DFT results

tetragonal Sn2PbSSeTe in I4mm, #107 | r2SCAN | energy relative to the composition-weighted average of Pb3SSeTe and Sn3SSeTe in their I4mm forms: -10.68 meV atom⁻¹